DFT results

According to HSE06-D3(BJ)//r2SCAN+rVV10, a neutral Te atom on Ge's site in (111) face of germanium capped with hydrogen atoms (surface supercell of 1.25 nm²) (remark: r2SCAN+rVV10 missed its lab check; includes a rearrangement of the surface) has an energy change on moving the substituent from the eighth atomic layer to the second (negative if favourable) of -0.99 eV and a segregation energy from layer 8 to layer 3, negative if favorable of -0.88 eV.